First-principles data

- TiGe2(111) (Fddd) on a ZrSi2(021) (Cmcm) substrate: r2SCAN+rVV10 ideal work of separation (W_sep) 1.94 J m-2, shortest distance across the interface 2.33 angstrom, contact potential -0.438 eV
- benitoite-type BaSnSi3O9: r2SCAN magnetization M 0.0 Bohr magnetons per atom